## N5 Ti6 [C2/m], (110) surface, 4.3 Å thin film
HISS results
remark: doubtful: it includes the strain energy of another functional's geometry
surface energy γ: 2.72 J m⁻²

## RuPt2Al4 [R-3m], (11-20) surface, 10.5 Å film
MS-PBEl results
remark: doubtful: it includes the strain energy of another functional's geometry
surface energy γ: 1.88 J m⁻²

## hcp Al, (10-11) surface, 6.5 Å thin film
GGA-PBEsol results
surface energy γ: 0.97 J m⁻²
experiment: Al (Fm-3m): mean surface energy = 1.14 J/m² (in ultra high vacuum or helium)

## W4Mo2C3 [Cm], (010) surface, 18.0 Å film
DFT-LDA results
remark: doubtful: it includes the strain energy of another functional's geometry
surface energy γ: 3.72 J m⁻²

## LiSrP [P-6m2], (11-20) surface, 8.5 Å film
GGA-PBEsol results
surface energy γ: 0.88 J m⁻²

## Au1 V1 [P2_1/m], (010) surface, 4.1 Å thin film
HSE results
remark: doubtful: it includes the strain energy of another functional's geometry
surface energy γ: 1.48 J m⁻²

## tetragonal TaNi3, (100) surface, 7.2 Å thin film
DFT-LDA results
remark: doubtful: it includes the strain energy of another functional's geometry
surface energy γ: 3.21 J m⁻²

## Ga2 Ge1 O5 [Cmcm], (001) surface, 14.4 Å thin film
SevenNet-l3i5 (machine-learned potential) results
surface energy γ: 0.98 J m⁻²

## In2GaP2As [Cm], (010) surface, 10.2 Å film
r²SCAN results
surface energy γ: 0.68 J m⁻²

## Cu1 Ga1 Hf4 [P4/mcc], (101) surface, 4.0 Å thin film
BEEF-vdW results
remark: doubtful: it includes the strain energy of another functional's geometry
surface energy γ: 1.84 J m⁻²

## Cu2 Pt3 [R-3m], (10-11) surface, 9.4 Å thin film
N12 results
remark: doubtful: it includes the strain energy of another functional's geometry
surface energy γ: 2.00 J m⁻²

## zircon-type PrCrO4, (100) surface, 7.2 Å thin film
GGA-PBEsol results
surface energy γ: 0.47 J m⁻²

## Au1 In3 Sr2 [Cm], (010) surface, 9.7 Å thin film
r2SCAN+SOC results
remark: doubtful: it includes the strain energy of another functional's geometry
surface energy γ: 0.77 J m⁻²

## Rb2KCoH6 [Fm-3m], (110) surface, 5.9 Å film
r2SCAN+rVV10 results
remark: doubtful: it includes the strain energy of another functional's geometry
surface energy γ: 0.48 J m⁻²

## Al5 Ni2 Ta1 Ti2 [P4/mbm], (100) surface, 17.2 Å thin film
HSE results
remark: doubtful: it includes the strain energy of another functional's geometry
surface energy γ: 1.62 J m⁻²

## Al1 Cu2 In1 Se4 [I-42m], (100) surface, 5.7 Å thin film
GGA-PBEsol results
surface energy γ: 0.66 J m⁻²

## Al1 Mo1 [P4/nmm], (100) surface, 8.0 Å thin film
SOGGA results
surface energy γ: 2.93 J m⁻²

## MgCuP [P63mc], (10-10) surface, 13.7 Å film
DFT-LDA results
remark: doubtful: it includes the strain energy of another functional's geometry
surface energy γ: 1.46 J m⁻²

## Ca1 Fe1 N1 P1 [P4/nmm], (100) surface, 5.4 Å thin film
r²SCAN results
surface energy γ: 1.68 J m⁻²

## Ag1 Ga1 Pd2 [P4/mmm], (110) surface, 4.1 Å thin film
r²SCAN results
surface energy γ: 1.21 J m⁻²

## Ba1 La1 Te2 [R-3m], (11-20) surface, 11.6 Å thin film
MACE-MPA-0 (machine-learned potential) results
surface energy γ: 0.57 J m⁻²

## Cd1 Pb2 S1 Te2 [P-3m1], (11-20) surface, 10.8 Å thin film
GGA-PBEsol results
surface energy γ: 0.35 J m⁻²

## SrAu2SiSe4 [I222], (010) surface, 11.6 Å film
r²SCAN results
surface energy γ: 0.38 J m⁻²

## Ge6 Mo1 V2 [C222], (001) surface, 6.6 Å thin film
MACE-MPA-0 (machine-learned potential) results
surface energy γ: 1.07 J m⁻²